DFT results

Task: estimate the DFT-PBEsol result for hexagonal AgBaSi in P6_3/mmc, no. 194.
Answer: elastic constant C33 70.11 GPa, elastic constant C44 21.71 GPa, Drude plasma energy (mean over directions) 4.354 eV, Drude plasma energy (in the basal plane) 5.159 eV, Drude plasma energy (along c) 1.912 eV and resistivity times mean free path, ρλ (mean over directions) 14.47 10⁻¹⁶ Ω m²

Q: What does DFT-PBEsol give for tetragonal GaZn2AgO4 in I-42m, no. 121?
A: The elastic constant C33 is 138.3 GPa, the elastic constant C44 is 23.59 GPa, the Poisson's ratio (Hill average) is 0.420, the longitudinal speed of sound in a polycrystal is 5.179 km/s, the transverse speed of sound in a polycrystal is 1.923 km/s and the elastic Debye temperature is 279.9 K.

Q: What does DFT-PBEsol give for tetragonal AlZn3La in I4mm, no. 107?
A: The elastic constant C33 is 112.1 GPa, the elastic constant C44 is 51.14 GPa, the Drude plasma energy (mean over directions) is 5.144 eV, the Drude plasma energy (in the basal plane) is 5.040 eV, the Drude plasma energy (along c) is 5.346 eV and the resistivity times mean free path, ρλ (mean over directions) is 13.14 10⁻¹⁶ Ω m².

Q: What does DFT-PBEsol give for hexagonal GaNi2Y in P6_3/mmc, no. 194?
A: The elastic constant C33 is 126.7 GPa, the elastic constant C44 is 39.62 GPa, the Poisson's ratio (Hill average) is 0.300, the longitudinal speed of sound in a polycrystal is 4.813 km/s, the transverse speed of sound in a polycrystal is 2.571 km/s and the elastic Debye temperature is 340.1 K.

Task: estimate the DFT-PBEsol result for trigonal NbTa2Ti3C6 in P-3m1, no. 164.
Answer: elastic constant C33 544.3 GPa, elastic constant C44 234.4 GPa, Poisson's ratio (Hill average) 0.210, longitudinal speed of sound in a polycrystal 8.123 km/s, transverse speed of sound in a polycrystal 4.919 km/s and elastic Debye temperature 740.3 K

Q: What does DFT-PBEsol give for YZnP in P-6m2?
A: The elastic constant C33 is 134.5 GPa, the elastic constant C44 is 77.99 GPa, the Drude plasma energy (mean over directions) is 2.051 eV, the Drude plasma energy (in the basal plane) is 2.054 eV, the Drude plasma energy (along c) is 2.046 eV and the resistivity times mean free path, ρλ (mean over directions) is 65.26 10⁻¹⁶ Ω m².

Task: estimate the rVV10 result for rhombohedral SnGeS3 in R-3, no. 148.
Answer: elastic constant C33 27.90 GPa, elastic constant C44 19.93 GPa and Poisson's ratio (Hill average) 0.312

Q: What does DFT-PBEsol give for tetragonal MgCaSb in I4/mmm, no. 139?
A: The elastic constant C33 is 98.25 GPa, the elastic constant C44 is 24.40 GPa, the Poisson's ratio (Hill average) is 0.226, the longitudinal speed of sound in a polycrystal is 4.683 km/s, the transverse speed of sound in a polycrystal is 2.785 km/s and the elastic Debye temperature is 309.9 K.